DFT results

HSE06 on r2SCAN geometries gives a Ga atom (with a share of the trapped electrons; neighbours O at 1.86, 1.95 and 1.98 Å; nearest metal Ga at 2.45 Å; 1.48 Å from the defect) at an O vacancy (charge 0; the missing O was bonded to 1 In and 2 Ga; nearest metals Ga at 1.4 Å, Ga at 1.5 Å, In at 2.3 Å, In at 3.3 Å and In at 3.7 Å) in InGaZnO$_4$ quenched into the amorphous state at 270 K ps⁻¹ (remark: such values missed their lab check; a learned potential made the glass; includes a lasting rearrangement of the glass) a ⁷¹Ga quadrupole coupling constant (C_Q) of -35.5 MHz and an EFG tensor asymmetry of 0.10.